Computed values

When Li₂Ba₂LaN₃ (#156) is calculated with DFT (r2SCAN), the average volume per atom is 21 Å3/atom.